When tetragonal IrCa<sub>2</sub>O<sub>4</sub> (space group I4/mmm, tetragonal) is calculated with BEEF-vdW, the compression modulus is 141 GPa.

When trigonal MgCd<sub>2</sub>SSe<sub>2</sub> (space group P-3m1, trigonal) is calculated with DFT (PBEsol), the compression modulus is 73 GPa.

We ran HSE06 hybrid DFT on tetragonal PtCoLa<sub>2</sub>C (space group P4/mmm, tetragonal) (cell parameters taken from La<sub>2</sub>CoAuC) (remark: doubtful) and found that its compression modulus is 57 GPa.

We ran r2SCAN meta-GGA on tetragonal In<sub>4</sub>AsSb<sub>3</sub> (space group I-42m, tetragonal) and found that its compression modulus is 46 GPa.

When scheelite-type calcium molybdenum oxide (space group I4<sub>1</sub>/a, tetragonal) is calculated with rVV10, the compression modulus is 84 GPa. Measurements on it find a bulk modulus of 81 GPa (powellite, single crystal, 298 K, adiabatic).

When Al3MoC4 (space group R-3m) is calculated with DFT (PBEsol), the compression modulus is 230 GPa.

We ran r2SCAN meta-GGA on Al8Ge (space group I4/mmm) and found that its compression modulus is 88 GPa.

When CaCu2Al (space group R-3m) is calculated with r2SCAN meta-GGA, the compression modulus is 62 GPa.

When cubic Ta<sub>3</sub>Sc (space group Fm-3m, cubic) is calculated with AM05, the compression modulus is 163 GPa.

We ran DFT (PBEsol) on tetragonal InZn<sub>2</sub>Sc<sub>3</sub> (space group P4/mmm, tetragonal) and found that its compression modulus is 81 GPa.

When tetragonal PdScSb<sub>2</sub> (space group P4/nmm, tetragonal) is calculated with SevenNet-l3i5 (machine-learned potential), the compression modulus is 68 GPa.

We ran SevenNet-0 (machine-learned potential) on rhombohedral Ga<sub>7</sub>Ag<sub>2</sub>LaCa<sub>2</sub> (space group R-3m, rhombohedral) and found that its compression modulus is 59 GPa.

We ran PET-OMat-S (machine-learned potential) on orthorhombic RhIrMoTa (space group Pmmm, orthorhombic) and found that its compression modulus is 263 GPa.

We ran rVV10 on trigonal NbTeSe (space group P-3m1, trigonal) and found that its compression modulus is 39 GPa.

We ran r2SCAN meta-GGA on tetragonal LuBaTe<sub>2</sub>H (space group P4/mmm, tetragonal) (cell parameters taken from BaLuTe<sub>2</sub>F) and found that its compression modulus is 40 GPa.

When triclinic Nb<sub>2</sub>ScO<sub>6</sub> (space group P-1, triclinic) is calculated with MACE-MPA-0 (machine-learned potential), the compression modulus is 172 GPa.